Computed values

| crystal | symmetry | case | method | remark | result | expt. |
|---|---|---|---|---|---|---|
| orthorhombic NbAu₃Se₂Te₂ | Cmm2 | - | r²SCAN | without LO-TO splitting | top zone-centre optical mode 274 cm-1 | - |
| orthorhombic ZnCd₂S₃ | Cmc2₁ | - | DD-RSH-CAM | - | theoretical band-gap energy 3.15 eV | - |
| triclinic Hg₂Cd₄S₄TeSe | P1 | +1.5% biaxial strain in the (001) plane | r²SCAN | - | atomic volume 28.0 Å3/atom | - |
| hexagonal CuAg | P6₃/mmc | - | r²SCAN | - | D_calc 8.636 g cm⁻³; mean nearest-neighbor separation 2.495 Å; lattice parameter along the a axis 3.985 Å; c-axis length 4.793 Å; average distance from the Ag site to its 6 nearest neighbors 2.594 Å | CuAg (amorphous): density = 9.75 g/cm³ (metallic glass) |